Computed values

Compound & Case & Theory & Remark & Result \\
\hline
monoclinic zirconium oxide & point defect W_Zr, charge +1, spin 1/2, about C1 symmetry, nucleus: O with 1 W at 1.91 Å and 2 Zr at 2.18 to 2.21 Å, 1.91 Å from the atom with the most spin & r2SCAN on HSE06 geometries & - & oxygen-17 quadrupole coupling constant (QCC) 2.74 MHz; net unpaired spin inside the atomic Voronoi polyhedron 0.033 electrons \\
monoclinic hafnium dioxide & Ta_Hf-S_O, charge 0, spin 1/2, on the O site with 3 Hf at a mean 2.08 Å, about C1 symmetry, nucleus: O with 2 Hf at 2.06 to 2.08 Å and 1 Ta at 2.10 Å, 2.1 Å from the atom with the most spin & r2SCAN on HSE06 geometries & the sign means little, as η is near 1 & oxygen-17 quadrupole coupling constant (QCC) -2.22 MHz \\